amorphous Si3N4 surface with 4.3 NH2 and 4.3 NH groups per nm², surface N atom (bonded to H and Si, and to Ta of the adsorbate; 1.1 Å below the adsorbate-free surface's top heavy atom) beside intact adsorbed TaCl5, adsorption density 0.86 nm⁻² by r2SCAN on r2SCAN+rVV10 geometries (remark: one small patch, and a learned potential made the glass; the surface is metastable, as it has a lower form; a bond of the surface opens) => Bader charge on N in the ground state -1.69 e, Bader charge on N in the core-hole state, including the charge of the hole -1.44 e
(101) surface of α-cristobalite SiO2 with a single-silanol density of 4.9 nm⁻², N atom (in C4H13N2Zr; bonded to 2 C and Zr; one of 2 alike) of the adsorbed product of the step O-Zr(NMe2)3* → O-ZrH(NMe2)2* + MeN=CH2 (earlier: Zr(NMe2)4 binds at O-H and loses NMe2 as HNMe2), adsorption density 0.61 nm⁻² by r2SCAN on r2SCAN+rVV10 geometries (remark: the product may have lower forms) => Bader charge on N in the ground state -1.28 e, Bader charge on N in the core-hole state, including the charge of the hole -1.20 e, gain in QTAIM electron population of the adsorbate due to the core hole (exaggerates the charge transfer) 0.13, initial-state ΔBE(N 1s) range across like atoms (max − min) 0.18 eV
bare TiN(100), surface N atom (bonded to 5 Ti, and to Si of the adsorbate; level with the adsorbate-free surface's top heavy atom) beside intact adsorbed SiH4, coverage 0.86 per nm² by r2SCAN on r2SCAN+rVV10 geometries => Bader charge on N in the ground state -2.03 e, Bader charge on N in the core-hole state, including the charge of the hole -1.64 e
alpha-gallium nitride, indium–vacancy complex (In_Ga–Vac_N), net charge +1 e by r2SCAN (remark: the vacancy's electrons may be shared out unevenly) => mean QTAIM charge q(N) of 2 atoms 3.7 Å from the centre of the defect -1.60 e, mean QTAIM charge q(N) of 2 atoms 3.9 Å from the centre of the defect -1.60 e